{"compound": "SiO2(101) (α-cristobalite, 4.9 single silanols/nm²)", "system": "band of the antisymmetric O-H stretch of hydrogen-bonded OH2 bonded to La (one mode per cell) at the reacting site before the step La-O-H* + HfCl4 → La-O-HfCl3* + HCl (earlier: LaCp3 binds at O-H and loses Cp as CpH, then H2O replaces the grafted group's Cp with OH, releasing CpH (twice)), in-plane cell area of 1.6 nm²", "method": "GGA-PBEsol", "remark": "other bonds also changed, which the equation doesn't show", "mean length of the stretching bonds [Å]": 0.987}